Simulation summary

underdense amorphous InGaZnO₄ of density 5.24 g/cm³, Zn atom (bonded to 4 O; 3.43 Å from the defect) at an O vacancy holding two H (charge +2; as one H on metal and a hydroxyl; the missing O was bonded to 2 Ga and 1 Zn; nearest metals Ga at 1.7 Å, Ga at 1.9 Å, In at 4.0 Å, Ga at 4.0 Å and Zn at 4.2 Å) / DFT (r2SCAN) (remark: such values missed their lab check; a learned potential made the glass) / ⁶⁷Zn quadrupolar coupling constant C_Q 22.9 MHz / EFG asymmetry parameter η 0.58
non-crystalline Ga-Zn oxide of metal composition Ga:Zn = 1:2, Zn atom (bonded to 5 O at 1.92 to 2.30 Å), non-defective cell, melt-quench realization 2 / DFT (r2SCAN) (remark: such values missed their lab check; a learned potential made the glass; the sign means little, as η is near 1) / ⁶⁷Zn quadrupolar coupling constant C_Q 15.3 MHz / EFG asymmetry parameter η 0.90
amorphous In-Ga-Zn oxide (In:Ga:Zn = 1:3:6), Zn atom (bonded to 3 O; to 4 O without the defect; 1.66 Å from the defect) at an O vacancy (charge 0; the missing O was bonded to 4 Zn; nearest metals Zn at 1.6 Å, Zn at 1.7 Å, Zn at 1.8 Å, Zn at 1.9 Å and Zn at 2.7 Å) / DFT (r2SCAN) (remark: such values missed their lab check; a learned potential made the glass) / ⁶⁷Zn quadrupolar coupling constant C_Q -19.9 MHz / EFG asymmetry parameter η 0.84
non-crystalline In–Ga–Zn oxide with [In]:[Ga]:[Zn] = 4:1:1, Zn atom (bonded to 4 O at 1.92 to 2.08 Å), non-defective cell, melt-quench realization 3 / LAK on r²SCAN geometries (remark: such values missed their lab check; a learned potential made the glass) / ⁶⁷Zn quadrupolar coupling constant C_Q 23.8 MHz